Simulation summary

AlGaTe<sub>5</sub> [No. 36] | SCAN (remark: doubtful: it includes the strain energy of another functional's geometry) | energy of mixing from Ga2Te5 and Al2Te5 in the Cmc21 structure: -0.561 meV/atom